r2SCAN+rVV10 gives the etch step (*O)2SiF2 + HBr(g) → (*O)SiBrF2 + *OH (HBr breaking the Si-O back bond) on hydroxylated (0001) surface of α-quartz SiO2 with 9.7 geminal Si-OH groups per nm² (1.44 nm² cell) a zero-point energy correction to the barrier relative to the adsorbed reactant of 0.08 eV, a ΔZPE (separated reactants → TS) of 0.13 eV, a ΔZPE for reactant adsorption of 0.05 eV and a zero-point energy correction to the reaction energy relative to the separated reactants of 0.13 eV.
r2SCAN+rVV10 predicts that the etch step (*N)2(*NH)Si(OH) + H2O(g) → (*N)(*NH)Si(OH)2 + *NH (H2O breaking the Si-N back bond (to *N)) on β-Si3N4(0001) with a mixed termination of 6.0 OH nm⁻² and 6.0 NH nm⁻² (1.50 nm² cell) (remark: the surface is metastable, as it has a lower form) has a zero-point energy correction to the barrier relative to the adsorbed reactant of -0.06 eV, a ΔZPE (separated reactants → TS) of 0.03 eV, a ΔZPE for reactant adsorption of 0.1 eV and a zero-point energy correction to the reaction energy relative to the separated reactants of 0.12 eV.